At the r2SCAN level, BiIn<sub>3</sub>Ti<sub>12</sub> in Pmmm shows a number of electrons in occupied 3d states per Ti atom of 2.9, a centroid of the occupied Ti 3d PDOS (E<sub>F</sub> = 0) of -1.22 eV, a number of electrons in occupied 5s states per In atom of 1.2, a centroid of the occupied In 5s PDOS (E<sub>F</sub> = 0) of -6.29 eV, a number of electrons in occupied 5p states per In atom of 2.9 and a centroid of the occupied In 5p PDOS (E<sub>F</sub> = 0) of -2.26 eV.
At the r2SCAN+U shifted to the HSE06 gap level, MgO<sub>8</sub>V<sub>3</sub> in P2<sub>1</sub>/c shows a n<sub>∞</sub> of 2.10, a high-frequency dielectric constant of 4.41, a refractive index at 589 nm of 2.18, a birefringence in the long-wavelength limit of 0.039, a birefringence (λ = 589 nm) of 0.043 and an Abbe coefficient of 16.
According to r2SCAN+rVV10, Ba<sub>2</sub>Bi<sub>5</sub>Ni in I4mm has a formation energy of -0.48 eV atom⁻¹.
At the r2SCAN level, Bi<sub>2</sub>Ge<sub>2</sub>MnPt<sub>7</sub> in I4/mmm (remark: metallic, and in good metals electrons carry most of the heat) shows a Pugh ratio (K/G) of 2.99, a longitudinal sound velocity of 3.69 km s⁻¹, a shear-wave speed c<sub>s</sub> of 1.78 km s⁻¹, a Debye sound velocity v<sub>D</sub> of 2.00 km s⁻¹, a Debye temperature θ<sub>D</sub> of 221 K and an amorphous limit of the lattice thermal conductivity of 0.56 W m-1 K-1.
According to r2SCAN, CoGaSc in P-62m has a partial DOS of Sc 3d states at E<sub>F</sub> per eV and Sc atom of 0.52, a partial DOS of Co 3d states at E<sub>F</sub> per eV and Co atom of 0.61, a partial DOS of Ga 4s states at E<sub>F</sub> per eV and Ga atom of 0.024 and a partial DOS of Ga 4p states at E<sub>F</sub> per eV and Ga atom of 0.44.
According to r2SCAN, La3RhZn in C2/m has an average volume per atom of 28.1 Å^3/atom.
At the r2SCAN+rVV10 level, Ca4GeI4 in C2/m shows an average volume per atom of 34.7 Å^3/atom.
At the r2SCAN level, CuIrSc<sub>2</sub> in P4/mmm shows an average volume per atom of 16.7 Å^3/atom.
At the r2SCAN level, ReSiTi in P-62m shows an incompressibility of 238 GPa.
At the r2SCAN level, PPdY in P2<sub>1</sub>/m shows an average net Bader charge per Y atom of 1.74 e, an average net Bader charge per Pd atom of -0.51 e and an average net Bader charge per P atom of -1.23 e.
According to r2SCAN+U, AgBa<sub>2</sub>Co<sub>3</sub>F<sub>12</sub> in C2/m has a calculated slope of the minimum direct gap vs. ln(V/V<sub>0</sub>) of 5.85 eV, a d(log moment)/d(log volume) of 0.00 and a bulk modulus B of 52.3 GPa.
According to r2SCAN, Ag<sub>3</sub>Se<sub>6</sub>SnY<sub>2</sub> in C2/m has a spectral width of the hyperbolic regime of 0.07 eV and an average interband ε₂ between 800 and 2500 nm of 4.2.